At the r²SCAN level, Ti2Pd3Au (space group P4mm) shows a states at Fermi level with spin-orbit coupling of 0.36 per eV per atom.
At the r2SCAN shifted to the HSE06 gap level, BiZnVO5 (space group P21/c) shows a refractive index at long wavelengths of 2.15, an electronic permittivity of 4.62, a refractive index at 589 nm of 2.22, a birefringence at long wavelengths of 0.071, a birefringence at 589 nm of 0.085 and a Abbe number of 21.
According to r²SCAN, Mg2IrAu (space group P4/mmm) has a width of hyperbolic range of 0.00 eV and a mean interband ε2 from 800 to 2500 nm of 32.
At the r2SCAN+rVV10 level, Na2UTe3 (space group C2/m) shows a mean Bader charge (Na) of 0.85 e, a mean Bader charge (U) of 1.78 e and a mean Bader charge (Te) of -1.16 e.
At the r²SCAN level, Zr4InBiN2 (space group P-6m2) shows an absorption of a small sphere in water (400 to 700 nm) of 16 μm²/μm³ and an absorption of a small sphere in water (700 to 1350 nm) of 5.1 μm²/μm³.
At the HSE level, SmTbO2Se (space group P3m1) (remark: 4f levels left out) shows a calculated least direct gap of 3.45 eV.
According to r²SCAN, SrZrPt2Ga2 (space group P-3m1) has a bulk modulus of 91 GPa.
At the r²SCAN level, Y3IrB7 (space group Cmcm) shows a mean interband ε2 from 800 to 2500 nm of 22.
According to r²SCAN, ordered YPt2Ge1.5Si0.5 (space group P-4m2) has an electrons per atom (filled shells, Y 4d) of 2.1, a band centre from the Fermi level (filled shells, Y 4d) of -2.81 eV, an electrons per atom (filled shells, Pt 5d) of 9.0, a band centre from the Fermi level (filled shells, Pt 5d) of -4.29 eV, an electrons per atom (filled shells, Ge 4s) of 1.4 and a band centre from the Fermi level (filled shells, Ge 4s) of -9.75 eV.
According to r2SCAN+rVV10 shifted to the HSE06 gap, C13H15AlN2 (space group P-1) has a refractive index at 589 nm (at 40° from a) of 1.68, a refractive index at 589 nm (at 31° from b) of 1.85 and a refractive index at 589 nm (at 33° from c) of 2.03.
According to r²SCAN, Mg2AuGa (space group P4/mmm) has an energy of formation of -0.37 eV/atom.
At the r²SCAN level, CaPt2Si2 (space group P4/nmm) shows an interband ε2 (0.5 eV) of 47, an interband ε2 (0.75 eV) of 61, an interband ε2 (1 eV) of 42, an interband ε2 (1.25 eV) of 33, an interband ε2 (1.5 eV) of 21 and an interband ε2 (2 eV) of 11.
At the r²SCAN level, Rb3NaTiO4 (space group P21/c) shows an electron mass (at 17° from the normal to the ab plane) of 0.55 m_e, an electron mass (along b) of 0.56 m_e and an electron mass (at 17° from a) of 0.62 m_e.
According to r2SCAN+rVV10, C16H10ClNO2 (space group P-1) has a mean electron mass of 11.00 m_e.
According to r²SCAN, Y2RuAg (space group P4/mmm) has an elastic constant (C11) of 164 GPa, an elastic constant (C12) of 46.4 GPa, an elastic constant (C13) of 62.5 GPa, an elastic constant (C33) of 113 GPa, an elastic constant (C44) of 37.0 GPa and an elastic constant (C66) of 24.4 GPa.
According to r²SCAN, Ni9Pt2Ge (space group P4/mmm) has a magnetisation of 0.51 T and a spin polarisation at Fermi level of -64 %.